{"compound": "In₆AgCuNi₄", "space_group": "P2/m, no. 10", "system": "uniaxial strain ε = +2.4% along [100]", "method": "MGGAC", "near-Fermi-level density of states (DOS, window half-width ≈ 0.4 eV) [states/eV per atom]": 0.423}
{"compound": "HfCrCN", "space_group": "P2₁/c, no. 14", "method": "r2SCAN", "near-Fermi-level density of states (DOS, window half-width ≈ 0.4 eV) [states/eV per atom]": 0.215, "DOS spin polarization near EF [%]": 51.88, "largest local magnetic moment (spin contribution) [μB]": 2.500, "relative energy E_rel (reference: I4̄m2 ordering) [meV/atom]": 0.729}
{"compound": "Ga₂InZn₃Ru₈Ti₂", "space_group": "I4/mmm, no. 139", "method": "WC", "near-Fermi-level density of states (DOS, window half-width ≈ 0.4 eV) [states/eV per atom]": 1.015}
{"compound": "C10H4Sb2S2", "space_group": "P21/c", "method": "rVV10", "near-Fermi-level density of states (DOS, window half-width ≈ 0.4 eV) [states/eV per atom]": 0.103}
{"compound": "Ga₅InN₃As₃", "space_group": "Pmm2, no. 25", "method": "HSE06", "near-Fermi-level density of states (DOS, window half-width ≈ 0.4 eV) [states/eV per atom]": 0.020}
{"compound": "Pt₃O₄", "space_group": "Pm3̄n, no. 223", "system": "uniaxial strain ε = -1.5% along [001]", "method": "PBEsol", "remark": "doubtful", "near-Fermi-level density of states (DOS, window half-width ≈ 0.4 eV) [states/eV per atom]": 0.663}
{"compound": "WHf₃Si₂C₆", "space_group": "P3m1, no. 156", "method": "LDA", "near-Fermi-level density of states (DOS, window half-width ≈ 0.4 eV) [states/eV per atom]": 0.332}
{"compound": "In₂Bi₂AgAu₃", "space_group": "Fmmm, no. 69", "method": "r2SCAN", "near-Fermi-level density of states (DOS, window half-width ≈ 0.4 eV) [states/eV per atom]": 0.388}
{"compound": "Ga₅Sr₅Si", "space_group": "P6̄m2, no. 187", "method": "MS-PBEl", "near-Fermi-level density of states (DOS, window half-width ≈ 0.4 eV) [states/eV per atom]": 0.341}
{"compound": "Hf2Ta7C6", "space_group": "P1", "method": "r2SCAN+SOC", "near-Fermi-level density of states (DOS, window half-width ≈ 0.4 eV) [states/eV per atom]": 0.260}
{"compound": "Mg2Ta3O8", "space_group": "C2/m", "method": "PBEsol", "remark": "doubtful: a missing or small moment may come from starting with too little spin, or none", "near-Fermi-level density of states (DOS, window half-width ≈ 0.4 eV) [states/eV per atom]": 0.262}
{"compound": "ordered Hf₂NiAs₀.₇₅P₀.₂₅", "space_group": "Cm, no. 8", "system": "biaxially strained by +0.75% in the (001) plane", "method": "PBEsol", "near-Fermi-level density of states (DOS, window half-width ≈ 0.4 eV) [states/eV per atom]": 0.673, "ΔE vs. the undeformed cell [meV/atom]": 1.765, "half-trace of the in-plane stress tensor (compression negative) [GPa]": 2.140}
{"compound": "V3Se4Te2", "space_group": "P3m1", "system": "spins ferromagnetic", "method": "LDA", "near-Fermi-level density of states (DOS, window half-width ≈ 0.4 eV) [states/eV per atom]": 0.755, "DOS spin polarization near EF [%]": -9.17, "largest local magnetic moment (spin contribution) [μB]": 0.654}
{"compound": "Ca₇As₃O₂", "space_group": "I4/mmm, no. 139", "method": "HISS", "near-Fermi-level density of states (DOS, window half-width ≈ 0.4 eV) [states/eV per atom]": 0.320}
{"compound": "Ba5As3", "space_group": "P63/mcm", "system": "+4.5% biaxial strain in the (0001) plane", "method": "OFR2", "near-Fermi-level density of states (DOS, window half-width ≈ 0.4 eV) [states/eV per atom]": 0.493}
{"compound": "Pd₃Ba₂P₃", "space_group": "Immm, no. 71", "system": "in the unit cell of Ba₂Pd₃As₃", "method": "r2SCAN", "near-Fermi-level density of states (DOS, window half-width ≈ 0.4 eV) [states/eV per atom]": 0.373}